Simulation summary

binary-encounter-Bethe (BEB) theory on Hartree-Fock orbitals with an ωB97M-V threshold gives gaseous AlH(OH) (name: hydrido(hydroxo)aluminium) (remark: not checked against measurements) a total electron-impact ionization cross section at 8 eV of 0.0381 Å², a total electron-impact ionization cross section at 10 eV of 0.428 Å², a total electron-impact ionization cross section at 12 eV of 0.767 Å², a total electron-impact ionization cross section at 15 eV of 1.44 Å², a total electron-impact ionization cross section at 20 eV of 2.71 Å² and a total electron-impact ionization cross section at 30 eV of 4.28 Å². PBE0-D3(BJ)//ωB97X-D3(BJ) gives the gas-phase dissociation TaO(OMe)2 → Ta(OMe)2 + O (remark: not checked against measurements; a ground state's spin is unsure) a bond dissociation energy at 0 K of 7.74 eV. r2SCAN meta-GGA gives germanium (space group Fd-3m) substitutionally doped with boron to 3.4×10²⁰ atoms/cm³ (0.781 atomic percent) (periodic neutral impurities, r2SCAN lattice of the undoped host, spin-orbit coupling neglected, conduction band minimum taken at the L point) (remark: not checked against measurements) a Fermi level below the valence band edge (undoped host with as many holes in jellium) of 0.214 eV. harmonic transition-state theory on r2SCAN+rVV10//rev-vdW-DF2 predicts that the reaction SiIN(CH3)2* → SiN(CH3)2* + I* on Si-terminated Mo3Si(110) (remark: the same calculation in rev-vdW-DF2 missed its lab check on barriers) has a log10 of the forward rate constant in s⁻¹ (200 °C) of 11.2, a log10 of the forward rate constant in s⁻¹ (300 °C) of 11.8, a log10 of the forward rate constant in s⁻¹ (400 °C) of 12.2 and a log10 of the backward rate constant in s⁻¹ (300 °C, per site at unit coverages) of 11.3. DFT (PBEsol) gives Hf0.5Zr0.5O2 (polar orthorhombic Pca2₁) doped with Ca on 6.25% of the cation sublattice and charge-balanced by vacancies on 3.12% of O sites ((111) film, -2% biaxial strain, one Hf15Zr15Ca2O62 SQS) (remark: not checked against measurements) a lattice constant a of 5.203 Å, a lattice constant b of 5.008 Å and a lattice constant c of 5.073 Å. BEEF-vdW on rescaled rev-vdW-DF2 geometries gives Sn in place of one Si atom 2.6 Å below the Si-terminated MnP-type RhSi(011) surface (axes b < a < c) (remark: the same calculation in rev-vdW-DF2 missed its lab check on pure metals) a substitution energy (Sn taken from solid α-Sn, Si returned to solid Si) of 1.32 eV and a segregation energy (from the like site 4.2 Å deep, negative if this site is favored) of -0.31 eV. rev-vdW-DF2 gives Al(N(CH3)2)(CH3)2 adsorbed on Al/Sc-terminated Al3Sc(111) (remark: this method missed its lab check) an adsorption energy (negative if bound) of -1.65 eV and a formation energy (against Al(s), CH4(g), NH3(g) and H2(g)) of 1.19 eV. HSE06 hybrid DFT gives Ca1 Cd1 Pt1 (space group Pnma, orthorhombic) (r²SCAN meta-GGA geometry, axes labelled c, a, b from longest to shortest) a ballistic conductance per area (across the (111) plane) of 0.458 ×10¹⁵ S/m². PBEsol ΔSCF on HSE06 geometries predicts that a Si atom (bonded to 3 O at 1.70 to 1.74 Å; 1.7 Å from the defect's centre; 1.7 Å into the amorphous SiO2 from the interface) at an O vacancy (charge -1; spin moment 1 μB; 2.7 Å into the amorphous SiO2 from the interface) in a stack of Si3N4 capped with SiO2 (remark: atoms' shifts narrowly missed their lab check; one small model of the interface; the frozen core made Si's shifts 12% too large in test molecules) has an initial-state part of the Si 2p shift (relative to the same atom without the defect) of -2.08 eV and a final-state (screening) part of the Si 2p shift (relative to the same atom without the defect) of -0.98 eV. r2SCAN+rVV10 predicts that wurtzite-type Al0.83Sc0.17N with indium substituted on 16.7% of the cation sites (zero stress, single Al32Sc8In8N48 SQS, homogeneous polarization switching via the nonpolar h-BN-like phase) (remark: not checked against measurements) has a switching barrier of 217.0 meV per formula unit, an energy of the reversed state relative to the start, with the dopants left in place of -0.1 meV per formula unit and a spontaneous polarization (half the charge switched along c) of 120.8 μC/cm². r2SCAN meta-GGA gives the (0001) surface of Bi (space group R-3m) (A7 structure, 16.6 Å slab, relaxed in the 1×1 cell, cut between atomic planes 2.53 Å apart) a work function of 4.0 eV. In experiments on Bi (rhombohedral, R-3m), the work function is 4.4 eV (photoelectric). DFT-LDA predicts that (Sc, Mo) co-doped anatase TiO2 (2 Sc_Ti + 1 Mo_Ti in 8 f.u.) (stress-free Cm phase, most stable arrangement tested, ideal anatase frame with a ≤ b) (remark: the same calculation in r2SCAN+rVV10 missed its lab check) has a soft-mode frequency along a of 51 cm-1, a soft-mode frequency along b of 57 cm-1, a soft-mode frequency along c of 318 cm-1, a soft-mode share of the ionic permittivity along a of 0.19, a soft-mode share of the ionic permittivity along b of 0.14 and a soft-mode share of the ionic permittivity along c of 0.18.